DFT results

Within r2SCAN+SOC, Sr2Pd3AuBi4 (space group P-4m2) is found to have a calculated band gap of 0.00 eV. Within HSE06+D3, cyclohexasulfur (sulfur) is found to have a calculated band gap of 3.43 eV. When S (Fddd) is measured, the band gap is 2.5 eV. Within HSE06 hybrid DFT, CuZnMg5Ca (space group C2, no. 5) is found to have a calculated band gap of 0.00 eV. SBN50 (BaSrNb4O12) (space group P2/m, no. 10) (+1.2% equibiaxial strain in (100)) was studied in DFT-LDA, where its calculated band gap equals 2.41 eV. Experimentally, unstrained Ba0.5Sr0.5Nb2O6 (alloy, P4bm) has an optical gap of 3.4 eV (indirect, with tail to 2.6 eV, photoelectrolysis quantum efficiency). Al2Cd3P4 (space group C2/c, no. 15) was studied in r2SCAN+rVV10, where its calculated band gap equals 1.39 eV. MgCdZnSe3 (space group P63mc) (at 3 GPa) was studied in evGW0@r2SCAN, where its calculated band gap equals 2.60 eV. CuAgSbO3 (space group Pc) (on the lattice of CuAgBiO3) was studied in GW (G₀W₀@r2SCAN), where its calculated band gap equals 1.78 eV. Within r2SCAN+rVV10, Cr2Ti3Hf2N7 (space group R3m) is found to have a calculated band gap of 0.00 eV. CuCo2NbTi (space group Ama2, no. 40) was studied in HISS, where its calculated band gap equals 0.00 eV. Ga4AuAgLa4 (space group Cm, no. 8) was studied in DFT (PBEsol), where its calculated band gap equals 0.00 eV. Within vdW-DF-C09, Sc2GeCl2 (space group R-3m, no. 166) (using the Y2GeCl2 cell parameters) is found to have a calculated band gap of 0.29 eV. Zr5HfC3N3 (space group Cm, no. 8) was studied in LAK, where its calculated band gap equals 0.00 eV.